Calculated properties

(0 1 0) Co5Pt4 surface (Cmcm), slab: large; DFT (r2SCAN); adsorption energy of O by r2SCAN -0.29 eV
(0 0 1) Pd3Au7 surface (Cm), slab: large; DFT (r2SCAN); adsorption energy of O by r2SCAN 2.23 eV; adsorption energy of OOH by r2SCAN 4.12 eV; adsorption energy of O less that of OOH by r2SCAN -1.89 eV
(0 1 0) Fe3Rh2Ga surface (Immm), slab: large; DFT (r2SCAN); adsorption energy of O by r2SCAN -0.96 eV
Ag2Te2Se (R-3m); DFT (r2SCAN); adsorption energy of O by r2SCAN 1.93 eV; adsorption energy of OH by r2SCAN 0.79 eV; adsorption energy of O less that of OH by r2SCAN 1.14 eV
(0 0 1) Ti4NiCd2 surface (I4/mmm), slab: large; DFT (r2SCAN); adsorption energy of O by r2SCAN 0.41 eV
(0001) Tc3N surface (P-6m2); DFT (r2SCAN); adsorption energy of O by r2SCAN -0.27 eV; adsorption energy of N by r2SCAN -0.44 eV; adsorption energy of N less that of O by r2SCAN -0.18 eV
(1 0 0) Ni3Se4 surface (Fd-3m), slab: large; DFT (r2SCAN); adsorption energy of O by r2SCAN 1.87 eV; adsorption energy of OOH by r2SCAN 4.19 eV; adsorption energy of O less that of OOH by r2SCAN -2.32 eV
(0 1 0) Mn2Co2NiGeSb surface (Pmn21), slab: large; DFT (r2SCAN); adsorption energy of O by r2SCAN -0.67 eV